According to PBEsol, a (110) slab of α-PbO2-type germania in #60 has an E<sub>surf</sub> of 1.28 J/m². At the r2SCAN+rVV10 level, a (102) slab of SrCa<sub>2</sub>PbTe<sub>4</sub> in #123 shows an E<sub>surf</sub> of 0.56 J/m². According to r2SCAN+rVV10, the (0001) surface of CsLaCd2Te2S2 in R-3m (remark: may be polar) has an E<sub>surf</sub> of 0.88 J/m². According to r2SCAN+rVV10, the (011) surface of InSi2P in P21/m has an E<sub>surf</sub> of 1.22 J/m². At the PBEsol level, a (001) slab of silicon dioxide in #81 (remark: may be polar) shows an E<sub>surf</sub> of 1.27 J/m². In the lab, SiO2 (amorphous) shows a mean surface energy of 0.259 J/m² (296 K, surface in air, HF solution calorimetry). At the r2SCAN level, a (331) slab of LiAuSb in #216 shows an E<sub>surf</sub> of 0.65 J/m². At the r2SCAN level, a (01-12) slab of Cs<sub>2</sub>PbGe in #146 shows an E<sub>surf</sub> of 0.22 J/m². According to r2SCAN+rVV10, a (110) slab of Na<sub>2</sub>Sn<sub>2</sub>S<sub>3</sub> in #199 has an E<sub>surf</sub> of 0.44 J/m². At the r2SCAN level, a (104) slab of Zn<sub>2</sub>BiSb<sub>3</sub> in #76 (remark: may be polar) shows an E<sub>surf</sub> of 0.43 J/m². At the r2SCAN level, a (310) slab of Hf<sub>3</sub>TaN<sub>4</sub> in #221 shows an E<sub>surf</sub> of 2.00 J/m². At the r2SCAN level, a (110) slab of Ba<sub>4</sub>Mo<sub>6</sub>O<sub>19</sub> in #197 shows an E<sub>surf</sub> of 0.66 J/m². At the r2SCAN level, a (10-11) slab of LiZrSe<sub>2</sub> in #164 shows an E<sub>surf</sub> of 0.57 J/m². According to r2SCAN+rVV10, the (101) surface of LiAgPbSiS4 in I-4 has an E<sub>surf</sub> of 0.46 J/m². At the r2SCAN+rVV10 level, a (20-21) slab of CaMgTe<sub>2</sub> in #164 shows an E<sub>surf</sub> of 0.62 J/m². According to r2SCAN+rVV10, a (100) slab of Si<sub>2</sub>TeS<sub>3</sub> in #4 has an E<sub>surf</sub> of 0.10 J/m². At the r2SCAN level, a (201) slab of LiPd<sub>3</sub>H<sub>4</sub> in #55 shows an E<sub>surf</sub> of 0.78 J/m².